DFT (PBEsol) gives Bi incorporated on the Mn sublattice in Cu3 Eu1 Mn4 O12 [Im-3, no. 204] (1 in 8) (remark: not the ground state) an a of 7.317 Å, an average distance from the dopant site to its 6 nearest neighbors of 2.164 Å and a per-atom volume change ΔV/V0 of 5.533 %.
DFT (r2SCAN) gives As incorporated on the Mn sublattice in Cu3Au-type MnPt3 (1 in 8) an a of 3.918 Å, an average distance from the dopant site to its 12 nearest neighbors of 2.789 Å and a per-atom volume change ΔV/V0 of 0.685 %.
DFT (r2SCAN) predicts that Cu incorporated on the Ni sublattice in Ni1 Ru1 W2 [P4/mmm, no. 123] (1 in 8) has an a of 3.812 Å, a c-axis lattice parameter of 3.833 Å, an average distance from the dopant site to its 12 nearest neighbors of 2.713 Å and a per-atom volume change ΔV/V0 of 0.257 %.
DFT (PBEsol) gives Au12InSb3 [Fmm2] (remark: doubtful: the k-mesh, or the interpolation on it, may be too coarse) an a of 9.829 Å, a b-axis lattice constant of 11.80 Å and a c-axis lattice parameter of 10.26 Å.